Calculated properties

| Formula | Space group | Case | Theory | Remark | Quadrupole coupling eQVzz/h of ⁷³Ge [MHz] | Net spin on the atom (in its Voronoi cell) [electrons] |
|---|---|---|---|---|---|---|
| α-quartz GeO2 | P3121 | F on O's site, charge 0, spin 1/2, about C1 symmetry, nucleus: Ge with 3 O at 1.77 to 1.78 Å, with the most spin | DD-PBE0 on HSE06 geometries | this charge is never the stable one | -10.6 | 0.505 |